Q: What does r²SCAN+rVV10 give for Sc5As2Te (Pnma, #62)?
A: The K0 is 86 GPa.